crystal	case	theory	remark	result
methylated amorphous SiO2 (a model of SiOCH), with 2.8 Si-CH3 and 1.4 OH per nm², carrying the product of O-H* + Ru(C6H6)(chd) → O-Ru(C6H6)(chd·H)*	reaction Ru(C6H6)(chd·H)* + H2 → Ru(chd·H)(H2)* + C6H6 (with further changes of bonds), surface cell area 1.45 nm², p = 10 Pa	transition-state theory on HSE06-D3(BJ)//r2SCAN+rVV10	not checked against measurements; a lower path may exist; one patch of a glass that a learned potential made; other bonds change too; the slab may have a lower form	log10 of the net rate per site in s⁻¹, ignoring competing reactions (150 °C) -8.0; log10 of the net rate per site in s⁻¹, ignoring competing reactions (250 °C) -5.6; log10 of the net rate per site in s⁻¹, ignoring competing reactions (350 °C) -4.0; log10 of the net rate per site in s⁻¹, ignoring competing reactions (450 °C) -2.8
bare TiN(100)	reaction HfCp2Me2 → Hf(C5H5)Me2* + C5H5* (HfCp2Me2 = bis(cyclopentadienyl)dimethylhafnium), 1.16 nm² cell, gas at 10 Pa	transition-state theory on r2SCAN+rVV10	this method missed its lab check on sticking probabilities; the product can fall back, so it assumes a further step that takes 1 s	log10 of the net rate per site in s⁻¹, ignoring competing reactions (150 °C) -6.1; log10 of the net rate per site in s⁻¹, ignoring competing reactions (250 °C) -5.4; log10 of the net rate per site in s⁻¹, ignoring competing reactions (350 °C) -5.8; log10 of the net rate per site in s⁻¹, ignoring competing reactions (450 °C) -6.9
a-HfO₂ with a surface OH coverage of 6.7 per nm²	reaction C11H19O2* + H* → Hthd at a full inhibitor layer of 2,2,6,6-tetramethyl-3,5-heptanedione (enol) (bound by Hthd + OH* → C11H19O2* + H2O; 1.7 per nm²), surface cell area 1.19 nm²	transition-state theory on rev-vdW-DF2//r2SCAN+rVV10	r2SCAN+rVV10 missed its lab check on layers' densities and losses; one patch of a glass that a learned potential made	log10 of the net rate per site in s⁻¹, ignoring competing reactions (150 °C) -1.4; log10 of the net rate per site in s⁻¹, ignoring competing reactions (250 °C) 1.8; log10 of the net rate per site in s⁻¹, ignoring competing reactions (350 °C) 3.6; log10 of the net rate per site in s⁻¹, ignoring competing reactions (450 °C) 4.9
bare molybdenum(110)	reaction SiH2(NEt2)2 → SiH(NEt2)2* + H* (SiH2(NEt2)2 = bis(diethylamino)silane), surface cell area 1.12 nm², p = 10 Pa	transition-state theory on optB88-vdW//r2SCAN+rVV10	r2SCAN+rVV10 missed its lab check on sticking probabilities; an upper limit; crowded by its periodic images; no saddle was found	log10 of the net rate per site in s⁻¹, ignoring competing reactions (150 °C) 4.3; log10 of the net rate per site in s⁻¹, ignoring competing reactions (250 °C) 4.2; log10 of the net rate per site in s⁻¹, ignoring competing reactions (350 °C) 4.2; log10 of the net rate per site in s⁻¹, ignoring competing reactions (450 °C) 4.2
bare tungsten(110)	reaction Mo(NtBu)2(NMe2)2 → Mo(NtBu)(NMe2)2* + NtBu* (Mo(NtBu)2(NMe2)2 = bis(tert-butylimido)bis(dimethylamido)molybdenum) at a full inhibitor layer of (dimethylamino)trimethylsilane (bound by SiMe3(NMe2) → SiC5H14N* + ½ H2; 2.0 per nm²), surface cell area 1.48 nm², p = 10 Pa	transition-state theory on rev-vdW-DF2//r2SCAN+rVV10	not checked against measurements; from a constrained structure, not a true saddle; its electronic state is in doubt; the final products' energy is unknown; the inhibitors move aside, over an unknown barrier; with estimated vibrations	log10 of the net rate per site in s⁻¹, ignoring competing reactions (150 °C) -69.7; log10 of the net rate per site in s⁻¹, ignoring competing reactions (250 °C) -57.7; log10 of the net rate per site in s⁻¹, ignoring competing reactions (350 °C) -49.5
bare ruthenium(0001)	reaction HfCl4 → HfCl3* + Cl* at a full inhibitor layer of butanoic acid (bound by nPrCOOH → C4H7O2* + ½ H2; 6.3 per nm²), surface cell area 1.57 nm², p = 10 Pa	transition-state theory on r2SCAN+rVV10	not checked against measurements; from a constrained structure, not a true saddle; the final products' energy is unknown; the inhibitors move aside, over an unknown barrier; with estimated vibrations	log10 of the net rate per site in s⁻¹, ignoring competing reactions (150 °C) -32.2; log10 of the net rate per site in s⁻¹, ignoring competing reactions (250 °C) -26.2; log10 of the net rate per site in s⁻¹, ignoring competing reactions (350 °C) -22.1
a-Al₂O₃ with a surface OH coverage of 7.2 per nm²	reaction Ru(tmm)(CO)3 → Ru(tmm)(CO)2* + CO (Ru(tmm)(CO)3 = tricarbonyl(trimethylenemethane)ruthenium) at a full inhibitor layer of acetylacetone (enol) (bound by Hacac + OH* → C5H7O2* + H2O; 3.6 per nm²), less one molecule per cell,, surface cell area 1.11 nm², p = 10 Pa	transition-state theory on rev-vdW-DF2//r2SCAN+rVV10	not checked against measurements; an unconfirmed saddle; one patch of a glass that a learned potential made; the slab has a lower form; with estimated vibrations	log10 of the net rate per site in s⁻¹, ignoring competing reactions (150 °C) -24.0; log10 of the net rate per site in s⁻¹, ignoring competing reactions (250 °C) -19.4; log10 of the net rate per site in s⁻¹, ignoring competing reactions (350 °C) -16.3
N-MoOF₃* on amorphous Si₃N₄ (4.3 NH₂ nm⁻², 4.3 NH nm⁻²) formed from MoOF₄ and N-H* by HF elimination	reaction MoOF3* + H2 → MoHOF2* + HF, surface cell area 1.16 nm², p = 10 Pa	transition-state theory on r2SCAN+rVV10	not checked against measurements; an unconfirmed saddle; its edge-sharing tetrahedra may be unusually reactive; one patch of a glass that a learned potential made; the slab has a lower form; with estimated vibrations	log10 of the net rate per site in s⁻¹, ignoring competing reactions (150 °C) -14.6; log10 of the net rate per site in s⁻¹, ignoring competing reactions (250 °C) -11.1; log10 of the net rate per site in s⁻¹, ignoring competing reactions (350 °C) -8.6; log10 of the net rate per site in s⁻¹, ignoring competing reactions (450 °C) -6.9
bare copper(111)	reaction Ru(dmbd)(CO)3 → Ru(dmbd)(CO)2* + CO* (Ru(dmbd)(CO)3 = tricarbonyl(2,3-dimethylbutadiene)ruthenium) at a full inhibitor layer of ethanol (bound by EtOH → C2H5O* + ½ H2; 4.7 per nm²), less one molecule per cell,, surface cell area 1.48 nm², p = 10 Pa	transition-state theory on r2SCAN+rVV10	not checked against measurements; an unconfirmed saddle; the inhibitors move aside, over an unknown barrier; the product can fall back, so it assumes a further step that takes 1 s; the top may be a constrained point on the way into the layer; with estimated vibrations	log10 of the net rate per site in s⁻¹, ignoring competing reactions (150 °C) -13.8; log10 of the net rate per site in s⁻¹, ignoring competing reactions (250 °C) -14.3; log10 of the net rate per site in s⁻¹, ignoring competing reactions (350 °C) -14.7
bare Co(0001)	reaction MoCl5 → MoCl5* (between the inhibitors) at a full inhibitor layer of acetylacetone (enol) (bound by Hacac → C5H7O2* + ½ H2; 2.7 per nm²), 1.47 nm² cell, gas at 10 Pa	transition-state theory on rev-vdW-DF2//r2SCAN+rVV10	not checked against measurements; each molecule is taken to wait as the bound ion; from a constrained structure, not a true saddle; other bonds change too; the adsorbed precursor is ionized, so this holds only at about one per cell; the inhibitors move aside, over an unknown barrier; the product can fall back, so it assumes a further step that takes 1 s; the top may be a constrained point on the way into the layer; with estimated vibrations	log10 of the net rate per site in s⁻¹, ignoring competing reactions (250 °C) -5.6; log10 of the net rate per site in s⁻¹, ignoring competing reactions (400 °C) -6.2; log10 of the net rate per site in s⁻¹, ignoring competing reactions (550 °C) -7.6
hydroxylated monoclinic ZrO2(-111), with 4.5 bridging OH per nm²	reaction O-H* + HfCl4 → O-HfCl3* + HCl at a full inhibitor layer of aniline (bound by aniline + OH* → C6H6N* + H2O; 2.3 per nm²), less one molecule per cell,, 1.33 nm² cell, gas at 10 Pa	transition-state theory on optB88-vdW//r2SCAN+rVV10	not checked against measurements; from a constrained structure, not a true saddle; the separated products may be too high; the true top may be higher; with estimated vibrations	log10 of the net rate per site in s⁻¹, ignoring competing reactions (150 °C) 3.1; log10 of the net rate per site in s⁻¹, ignoring competing reactions (250 °C) 4.1; log10 of the net rate per site in s⁻¹, ignoring competing reactions (350 °C) 4.1
a-TiO₂ with a surface OH coverage of 4.1 per nm²	reaction [C2H3O2]* + MoCl5 → Cl* + [C2H3O2]MoCl4* at a full inhibitor layer of acetic acid (bound by AcOH + OH* → C2H3O2* + H2O; 4.1 per nm²), less one molecule per cell,, surface cell area 1.46 nm², p = 10 Pa	transition-state theory on optB88-vdW//r2SCAN+rVV10	not checked against measurements; an unconfirmed saddle; one patch of a glass that a learned potential made; other bonds change too; the product can fall back, so it assumes a further step that takes 1 s; with estimated vibrations	log10 of the net rate per site in s⁻¹, ignoring competing reactions (250 °C) -6.9; log10 of the net rate per site in s⁻¹, ignoring competing reactions (400 °C) -8.5; log10 of the net rate per site in s⁻¹, ignoring competing reactions (550 °C) -9.5